| compound | system | functional | remark | quadrupole coupling C_Q of ¹¹⁵In [MHz] |
|---|---|---|---|---|
| amorphous InGaZnO4 generated with a cooling rate of 3 K/ps | In atom (bonded to 5 O and 1 H; to 6 O without the defect; 1.89 Å from the defect) at an O vacancy holding one H (charge +1; as H on metal; the missing O was bonded to 2 In, 1 Ga and 1 Zn; nearest metals In at 2.1 Å, Zn at 2.2 Å, Ga at 2.2 Å, In at 2.8 Å and Ga at 3.3 Å) | HSE06 on r2SCAN geometries | such values missed their lab check, which had only other elements; a learned potential made the glass; includes a lasting rearrangement of the glass | 122 |